DFT results

According to AM05, HfW3O8 (P1) (remark: doubtful: it includes the strain energy of another functional's geometry) has a formation energy from the elements of -2.1 eV per atom.
According to MACE-MPA-0 (machine-learned potential), Zr₃Si₃N₈ (Pm, #6) has a formation energy from the elements of -1.1 eV per atom.
According to DFT-LDA, a sheet of GeSb2Te4 (R3m) (1 layer) has a formation energy from the elements of -0.1 eV per atom.
At the SCAN level, Ta₄MoWC₂N₄ (Cm, #8) (remark: doubtful: it includes the strain energy of another functional's geometry) shows a formation energy from the elements of -0.9 eV per atom.
According to r2SCAN meta-GGA, α-cadmium indium selenide has a formation energy from the elements of -0.7 eV per atom.
According to DFT-LDA, double perovskite Ba₂LiReO₆ (Fm3̄m, #225) has a formation energy from the elements of -2.9 eV per atom.
At the PET-MAD-S 1.6 (machine-learned potential) level, ordered Ba₀.₇₅Sr₀.₂₅ (Fm3̄m, #225) shows a formation energy from the elements of 0.0 eV per atom.
According to SCAN, Ni₁₂Al₂BiSb (Fmm2, #42) (remark: doubtful: it includes the strain energy of another functional's geometry) has a formation energy from the elements of -0.2 eV per atom.
At the MACE-MPA-0 (machine-learned potential) level, KCNS (Pbcm) shows a formation energy from the elements of -0.5 eV per atom. Experimentally, it has a formation enthalpy of -200.2 kJ/mol (298 K).
According to PET-OMat-S (machine-learned potential), Zn₂SnGeN₄ (Pc, #7) has a formation energy from the elements of -0.1 eV per atom.
At the DFT-LDA level, Cs2ZrPAs (Immm) (remark: doubtful: it includes the strain energy of another functional's geometry) shows a formation energy from the elements of -0.3 eV per atom.
At the SevenNet-0 (machine-learned potential) level, PdAu (R-3m) shows a formation energy from the elements of 0.0 eV per atom.